Compound; Case; Functional; Remark; Result
hydroxylated monoclinic ZrO2(-111) surface (4.5 bridging OH/nm²); Zr atom (bonded to 4 N, and to 2 O of the surface) of intact adsorbed Zr(NEtMe)4, coverage 0.75 per nm²; PBEsol ΔSCF on r²SCAN+rVV10 geometries; "its lab check passed, but had no case like this; a bond of the surface opens; less sure for a transition metal in a compound"; core-level Zr 3d5/2 binding-energy shift (relative to the substrate's own line) -0.39 eV
Mo(110) surface with a 1/2 ML (2×1) oxygen overlayer in threefold sites; "Zr atom (in C9H24N3Zr; bonded to 3 N, H and C, and to 2 O of the surface) of reacted Zr(NEtMe)4 (split into C9H24N3Zr (on Mo and O) and C3H8N (on Mo)), coverage 0.55 per nm²"; r²SCAN ΔSCF on r²SCAN+rVV10 geometries; "not checked against measurements; other products may be lower; less sure for a transition metal in a compound"; "core-level Zr 3d5/2 binding-energy shift (relative to Zr bonded to 4 N in gaseous Zr(NEtMe)4, after adding the adsorbate-free surface's work function) 0.47 eV; initial-state part of the Zr 3d5/2 shift (relative to Zr bonded to 4 N in gaseous Zr(NEtMe)4, after adding the adsorbate-free surface's work function) 2.63 eV; final-state (screening) part of the Zr 3d5/2 shift (relative to Zr bonded to 4 N in gaseous Zr(NEtMe)4, after adding the adsorbate-free surface's work function) -2.16 eV"
α-quartz SiO2(10-10) bearing 7.6 vicinal Si-OH per nm²; Zr atom (bonded to 4 Cl, and to O of the surface) of intact adsorbed ZrCl4, coverage 0.76 per nm²; HSE06 ΔSCF on r²SCAN+rVV10 geometries; "not checked against measurements; less sure for a transition metal in a compound"; core-level Zr 3d5/2 binding-energy shift (relative to Zr bonded to 4 Cl in gaseous ZrCl4) -0.91 eV
amorphous Ta2O5 surface at a coverage of 4.7 OH per nm²; "Zr atom (in C7H12NOZr; bonded to O, N and 5 C, and to O of the surface) of the adsorbed product of the step O-Zr(C5H5)(NMe2)2* + H2O → O-Zr(C5H5)(NMe2)(OH)* + HNMe2 (earlier: ZrCp(NMe2)3 binds at O-H and loses NMe2 as HNMe2), coverage 0.79 per nm²"; PBEsol ΔSCF on r²SCAN+rVV10 geometries; "not checked against measurements; one small patch, and a learned potential made the glass; the surface is metastable, as it has a lower form; the product may have lower forms; less sure for a transition metal in a compound"; core-level Zr 3d5/2 binding-energy shift (relative to Zr bonded to 3 N and 5 C in gaseous ZrCp(NMe2)3) 0.37 eV
clean TiN(100); "Zr atom (in C9H24N3Zr; bonded to 3 N, and to N of the surface) of the adsorbed product of the step Zr(NEtMe)4 → Zr(NEtMe)3* + NEtMe*, coverage 0.86 per nm²"; PBEsol ΔSCF on r²SCAN+rVV10 geometries; "not checked against measurements; the product may have lower forms; less sure for a transition metal in a compound"; core-level Zr 3d5/2 binding-energy shift (relative to Zr bonded to 4 N in gaseous Zr(NEtMe)4, after adding the adsorbate-free surface's work function) -1.99 eV
hydroxyl-covered hexagonal La2O3(0001) bearing 10.0 OH groups per square nanometer; "Zr atom (in C9H24N3Zr; bonded to 3 N, and to 2 O of the surface) of the adsorbed product of the step O-H* + Zr(NEtMe)4 → O-Zr(NEtMe)3* + HNEtMe, coverage 0.83 per nm²"; PBEsol ΔSCF on r²SCAN+rVV10 geometries; "not checked against measurements; one of several forms of this termination; the surface is metastable, as it has a lower form; the product may have lower forms; a little less sure, as it converged slowly; less sure for a transition metal in a compound"; core-level Zr 3d5/2 binding-energy shift (relative to Zr bonded to 4 N in gaseous Zr(NEtMe)4) -1.16 eV
surface-hydroxylated m-HfO2(-111) (2.3 OH_t and 2.3 OH_br per nm²); "Zr atom (in C9H17N2Zr; bonded to 2 N and 5 C, and to 2 O of the surface) of the adsorbed product of the step O-H* + ZrCp(NMe2)3 → O-Zr(C5H5)(NMe2)2* + HNMe2, coverage 0.76 per nm²"; PBEsol ΔSCF on r²SCAN+rVV10 geometries; "not checked against measurements; the product may have lower forms; less sure for a transition metal in a compound"; core-level Zr 3d5/2 binding-energy shift (relative to Zr bonded to 3 N and 5 C in gaseous ZrCp(NMe2)3) 0.62 eV
adsorbate-free β-Si3N4(0001); Zr atom (bonded to 4 N, and to 3 N of the surface) of intact adsorbed Zr(NMe2)4, coverage 0.67 per nm²; PBEsol ΔSCF on r²SCAN+rVV10 geometries; "not checked against measurements; the surface is metastable, as it has a lower form; partly dissociated, with a bond stretched by over 18%; less sure for a transition metal in a compound"; core-level Zr 3d5/2 binding-energy shift (relative to Zr bonded to 4 N in gaseous Zr(NMe2)4) 1.79 eV